Computed values

Within DFT-r2SCAN, Ni9GeSb2 (P4/mmm) is found to have a formation energy from the elements of -0.13 eV per atom.
Within DFT-HSE06, Mg2Ge2P3As (C2) is found to have a ⟨d⟩ from the Ge site to its 4 NNs of 2.357 angstrom.
NOBr (Pnma) was studied in SevenNet-0+D3(BJ) (machine-learned potential) (remark: doubtful: it relaxed to a cell whose proportions differ from the given one's by over 8%), where its formation energy from the elements equals -0.08 eV per atom.
Within DFT (LDA), ScIr2Al (Fm-3m) (on the lattice of ScIr2Cd) is found to have a D(E) averaged from about 0.2 eV below to about 0.2 eV above E_F of 0.098 states/eV per atom, a polycrystalline shear modulus in the Voigt-Reuss-Hill approximation of 84.28 GPa, a Young's modulus E in the Hill approximation of 211.6 GPa, an elastic stiffness constant C11 of 246.5 GPa, an elastic stiffness constant C12 of 92.86 GPa and an elastic stiffness constant C44 of 89.63 GPa.
Within PET-MAD-S 1.6 (machine-learned potential), TiAg3 (P4/nmm) is found to have a compression modulus of 98 GPa.
CeIrAl4Ga2 (P4/mmm) was studied in DFT-r2SCAN, where its elastic stiffness constant C44 equals 69.51 GPa, its Poisson's ratio (Hill) equals 0.251, its longitudinal sound speed in the polycrystalline material equals 5.364 km s⁻¹, its polycrystalline shear wave velocity equals 3.092 km s⁻¹ and its Θ_D (elastic) equals 388.1 K.
Y6PbGe3Si4 (P1) (-4.5% biaxial strain in the (001) plane) was studied in DFT-PBEsol, where its calculated band gap equals 0.00 eV.
Within DFT-PBEsol, ZnV2O4 (R3m) (spins alternating (11-20) planes) (remark: doubtful: a label or description may not fit the structure that was computed) is found to have a magnetic moment per atom of 0.02 Bohr magnetons per atom.